Simulation summary

Janus PtSSe, freestanding sheet, 3 layers thick | DFT (LDA) (remark: doubtful) | work function 5.74 eV
monoclinic O7ScSi2Y (C2, No. 5), substitutional Bi on the Si site (Bi_{Si}), 1-in-6 replacement | vdW-DF-cx (remark: doubtful: it includes the strain energy of another functional's geometry) | substitution energy 8.02 eV
hexagonal WSi2 (P6222) | DFT (r2SCAN) | lattice constant a 4.582 Å | lattice constant c 6.611 Å | density 9.948 g/cm³ | mean distance to the nearest neighbour 2.564 Å | shortest distance between two atoms 2.557 Å [lab value: a = 4.61, c = 6.415 Å (hexagonal C40, metastable phase), density = 10.12 g/cm³ (CrSi2 type (C40), X-ray density)]
tetragonal Al2Cd (I4/mmm, No. 139) | DFT-PBE | lattice constant a 3.038 Å | lattice constant c 12.32 Å | density 4.860 g/cm³ | mean distance to the nearest neighbour 2.892 Å | shortest distance between two atoms 2.820 Å
monoclinic CdCl4Hg3S8Sb4 (Pm, No. 6) | PET-OMat-S+D3(BJ) (machine-learned potential) | formation energy -0.57 eV per atom
(110) tetragonal CN2Nb2Ti surface (I4mm, No. 107), 4.4 Å thick film | MACE-MPA-0 (machine-learned potential) | surface energy 1.66 J/m²
trigonal germanium(IV) nitride (P31c, No. 159), neutral H in an interstitial position (H_{i}), 28-atom supercell, N-rich conditions | DFT (LDA) (remark: doubtful: it includes the strain energy of another functional's geometry) | formation energy 1.26 eV
monoclinic GeN4SnZn2 (Pc, No. 7) | DFT (r2SCAN) | density 6.320 g/cm³ | mean distance to the nearest neighbour 1.931 Å | lattice constant a 5.338 Å | lattice constant b 5.659 Å | lattice constant c 8.467 Å | β of the conventional cell 129.0 °
triclinic As3BiIn12P6Sb2 (P1, No. 1) | hybrid DFT (HSE06) (remark: doubtful: it includes the strain energy of another functional's geometry) | energy of mixing from In4P2AsSb and In4P2AsBi in the Cm structure 3.192 meV/atom
tetragonal AlCoNiTi (P4mm, No. 99) | DFT (r2SCAN) | density of states within about 0.4 eV of the Fermi level 0.481 states/eV per atom | spin polarisation near the Fermi level 28.81 % | largest spin moment on one atom 1.256 μB
α-beryllium chloride, substitutional Se on the Cl site (Se_{Cl}), with 25% selenium | r²SCAN+D3(BJ) | net spin moment of the cell 1 μB | largest spin moment on one atom 0.534 μB
L12 MnZn3 (Pm-3m, No. 221), neutral O in an interstitial position (O_{i}), supercell size: 32 atoms | DFT-PBE (remark: not the ground state) | largest shift of a host atom 0.240 Å